Calculations on AlIr2Li5Si2 (#160) (element: Al) with DFT (r2SCAN) yield an average screening-induced shift of the aluminum 2p3/2 level of 0.25 eV.